Calculated properties

- Cs3NpO4(OH)2·3H2O (space group C2/c, no. 15), (111)-oriented surface, top layer H (out of OH), then O (out of OH), H (out of OH), CsH, H, O (out of OH) and OH, from the bulk band edges: HSE06 hybrid DFT CBM depth below vacuum 2.00 eV
- Ba3GaSb3 (space group Pnma, no. 62), (110)-oriented surface, top layer Ba, then Sb, Ba (out of BaSb), Sb (out of BaSb), Ga, Ba, Sb, Ba, Sb, Ba, Sb and Ga, from the bulk band edges: r2SCAN+rVV10 CBM depth below vacuum 2.65 eV
- BaS4Tb2 (space group Pnma, no. 62), (001)-oriented surface, top layer S, then BaS, from the bulk band edges: r2SCAN+rVV10 (remark: 4f levels left out) CBM depth below vacuum 3.84 eV
- NiO3Pd (space group R-3, no. 148), (0001)-oriented surface, top layer Ni, then 3 O, from the bulk band edges: r2SCAN+U CBM depth below vacuum 4.18 eV
- CsP7 (space group Pbcm, no. 57), (100)-oriented surface, top layer P, then 2 P, from the bulk band edges: r2SCAN+rVV10 CBM depth below vacuum 3.35 eV
- ZrGeO4 (space group I41/a), (110) surface, ending in O over O and ZrGe, from the bulk band edges: HSE06 hybrid DFT CBM depth below vacuum 2.85 eV
- Cu2CdSiSe4 (space group Pmn21), (110) surface, ending in CdSe over CuSe, from the bulk band edges: HSE06 hybrid DFT CBM depth below vacuum 3.81 eV
- Cs3B6H12Se4Br (space group P63mc), (10-10) surface, ending in half a plane of H2Br2 over 2 H, from the bulk band edges: HSE06 hybrid DFT CBM depth below vacuum 1.13 eV
- F6GaRh (space group R-3, no. 148), (10-11)-oriented surface, top layer half a layer of Ga, then F, from the bulk band edges: r2SCAN meta-GGA CBM depth below vacuum 4.83 eV
- meyerhofferite (CaB3O3(OH)5·H2O), (010)-oriented surface, top layer H (out of O2H), then H, 2 O (out of O2H) and H, from the bulk band edges: HSE06 hybrid DFT CBM depth below vacuum -0.41 eV
- LuYO3 (space group C2), (11-1) surface, ending in O over YO, O and 2 Y, from the bulk band edges: r2SCAN meta-GGA CBM depth below vacuum 0.63 eV
- GaScSr2Te5 (space group Cmc2_1, no. 36), (010)-oriented surface, top layer ScTe, then Te, from the bulk band edges: HSE06 hybrid DFT CBM depth below vacuum 4.10 eV
- MgO10V4 (space group P-1, no. 2), (001)-oriented surface, top layer half a layer of Mg, then O, from the bulk band edges: r2SCAN+U CBM depth below vacuum 4.82 eV
- Ba2O6SrW (space group R-3, no. 148), (01-12)-oriented surface, top layer 2 O, then SrW, from the bulk band edges: r2SCAN meta-GGA CBM depth below vacuum 2.11 eV
- scheelite-type AgO4Tc (space group I4_1/a, no. 88), (101)-oriented surface, top layer Ag, then O, from the bulk band edges: r2SCAN meta-GGA CBM depth below vacuum 5.00 eV
- Sr2Ag2NiO2Se2 (space group I4/mmm), (001) surface, ending in half a plane of Ag over Se, from the bulk band edges: r2SCAN meta-GGA CBM depth below vacuum 4.70 eV